## a-SiO2, reaction Si-O + NH3 → Si-NH2 + H-O of one molecule with one Si-O bond, at one 1.65 Å bond selected for low transition-state and product energies, attacked Si coordinated by 4 O, leaving O by 2 Si, Si–O–Si angle 157°
r2SCAN on r2SCAN+rVV10 geometries results
remark: not checked against measurements; a learned potential made the glass
energy of the molecule beside the bond before it reacts (relative to the free gas and the empty glass): -0.06 eV